Simulation summary

| Crystal | Space group | System | Method | Remark | Result |
|---|---|---|---|---|---|
| α-quartz SiO2 | P3221 | B on Si's site next to P on Si's site, charge 0, C1 symmetry, local vibrational mode: the 6th highest of 6, in a phonon gap | r²SCAN | - | normalised kinetic energy distribution (KED) weight of the Si atom contributing more to the mode out of 2 nearby 0.26; kinetic energy distribution (KED) fraction for the B atom in the defect 0.20; fraction of the mode's kinetic energy on an O atom 1.37 Å from the defect's B (larger fraction of 2 such atoms) 0.20; squared amplitude of the normalized mass-weighted eigenvector on a nearby Si atom (smaller value of 2 such atoms) 0.16; fractional contribution to the mode's kinetic energy from the smaller contributor of 2 oxygen atoms 1.37 Å from the defect's boron 0.11 |
| 4H-carborundum | P6₃mc | Si_C-Oᵢ complex, 4H polytype, charge +2, C1 symmetry, local vibrational mode: the highest of 5, mostly of atoms other than the defect's O and Si, in a phonon gap | r²SCAN | - | squared amplitude of the normalized mass-weighted eigenvector on a C atom 2.32 Å from the defect Si 0.38; squared amplitude of the mode's normalized mass-weighted eigenvector on one Si atom 2.10 Å from the defect's Si 0.11; fraction of the mode's kinetic energy on a nearby C atom 0.09; kinetic energy distribution (KED) fraction for the Si atom in the defect 0.07 |
| Si (elemental silicon) | - | As_Si-Cᵢ complex, charge +1, C1 symmetry, local vibrational mode: the 2nd highest of 2, mainly a stretch of Si-C | r²SCAN | - | kinetic energy distribution (KED) fraction for the C atom in the defect 0.74; squared amplitude of the normalized mass-weighted eigenvector on a Si atom 1.74 Å from the defect C 0.22; squared amplitude of the normalized mass-weighted eigenvector on a Si atom 1.82 Å from the defect C 0.03; angular deviation from ⟨100⟩ of the motion of the carbon atom in the defect 24 ° |
| monoclinic HfO2 | P21/c | F on O's site next to interstitial H, charge 0, at a 3-fold site of O, C1 symmetry, local vibrational mode: the 3rd highest of 3 | r²SCAN | - | kinetic energy distribution (KED) fraction for the H atom in the defect 0.82; mode kinetic energy fraction on O at 2.19 Å from the defect's H 0.07; mode kinetic energy fraction on O at 2.25 Å from the defect's H 0.06 |
| β-trisilicon tetranitride | - | point defect C_N, charge -1, Cs symmetry, local vibrational mode: the only one | r²SCAN | may lie within the host's longitudinal optical band | kinetic energy distribution (KED) fraction for the C atom in the defect 0.74; squared amplitude of the normalized mass-weighted eigenvector on a Si atom 1.73 Å from the defect C 0.09; higher of the kinetic energy distribution (KED) fractions for the 2 silicon atoms 1.74 Å from the defect's carbon 0.03; kinetic energy fraction of the mode localized on the smaller contributor of the 2 Si neighbors at 1.74 Å from the defect C 0.03; angle between the c axis and the displacement of the defect C atom 90 ° |
| GaN (gallium mononitride) | - | Fe_Ga-Hᵢ complex, charge 0, Cs symmetry, local vibrational mode: the 2nd highest of 4, a bend or wag of H across its bond to N | r²SCAN | - | kinetic energy distribution (KED) fraction for the H atom in the defect 0.86; mode kinetic energy fraction on N at 1.03 Å from the defect's H 0.11; angle between the c axis and the displacement of the defect H atom 19 ° |